Within LAK on r2SCAN geometries, an O atom (bonded to 2 Ga and 1 Zn; 3.96 Å from the defect) at an O vacancy holding one H (charge -1; as H on metal; the missing O was bonded to 2 In and 1 Ga; nearest metals Ga at 1.5 Å, In at 1.8 Å, In at 2.3 Å, Zn at 3.1 Å and Zn at 3.2 Å) in amorphous InGaZnO4 generated with a cooling rate of 3 K/ps (remark: such values missed their lab check; a learned potential made the glass; it may ionize in a larger cell; metals trap two of the electrons, and in HSE06 such forms are almost never as stable as charge +1) is found to have a ¹⁷O NMR quadrupolar coupling parameter C_Q of 5.52 MHz.